Computed values

substrate-free HfO2 film with a thickness of 12 cation layers, cut parallel to the (110) plane of the polar Pca21 crystal, polar c axis, bare surfaces | r²SCAN+rVV10 (remark: the same calculation in HSE06 missed its lab check; the k-mesh can miss a band edge) | ionisation energy from the bulk band edge (mean of both faces): 6.26 eV
free-standing (010) slab of monoclinic (P21/c) ZrO2 with 6 cation layers, p(2×1) cell, clean slab | HSE06 on r²SCAN+rVV10 geometries (remark: not checked against measurements; the k-mesh can miss a band edge) | mean ionization potential (IP) of the top and bottom surfaces: 8.93 eV | E_ea averaged over the two sides: 3.80 eV | calculated band gap E_g (counting any surface states): 5.13 eV
t-Hf0.5Zr0.5O2 (112) slab in vacuum (P42/nmc, 12 cation layers), indexed with a = 3.6 Å, b = 3.6 Å, c = 5.2 Å, alternating Hf/Zr layers, no adsorbates | one-shot HSE06 on r²SCAN+rVV10 orbitals and geometries (remark: not checked against measurements; it may have no barrier to the lower form; only metastable; the k-mesh can miss a band edge) | mean ionization potential (IP) of the top and bottom surfaces: 7.26 eV | E_ea averaged over the two sides: 1.95 eV | calculated band gap E_g (counting any surface states): 5.31 eV